First-principles data

We ran DFT-PBEsol on Zr6Sn2O (space group Fm-3m) and found that its lowest Γ-point phonon frequency excluding acoustic modes (imaginary reported as negative) is 43.43 cm⁻¹.
We ran DFT-r2SCAN on Tl2PbGeBr6 (space group R3) and found that its directionally averaged hole effective mass (harmonic mean) is 0.367 m₀.
We ran PBE0 on trigonal CsGeSbI6 (space group P312) and found that its lowest Γ-point phonon frequency excluding acoustic modes (imaginary reported as negative) is -36.25 cm⁻¹.
We ran DFT-PBEsol on rhombohedral GaAl5N5P (space group R3) and found that its compression modulus is 166 GPa.
We ran DFT (LDA) on YScAs2 (space group R-3m) and found that its volume per atom is 21.1 Å3/atom.
When orthorhombic La2Cu2Al5Ga (space group Amm2) is calculated with DFT-r2SCAN, the ΔEf is -0.56 eV atom⁻¹.
We ran DFT-PBEsol on rhombohedral ordered Rb0.8Li0.2H (space group R-3m) (remark: doubtful: the cell is unstable against strain in DFT) and found that its C11 is 9.66 GPa, its C12 is 22.53 GPa, its C13 is 8.01 GPa, its C33 is 29.03 GPa and its C44 is 12.19 GPa.
We ran DFT-PBEsol on tetragonal Sr3PbSe4 (space group P4/mmm) (remark: doubtful) and found that its εs is 38.1.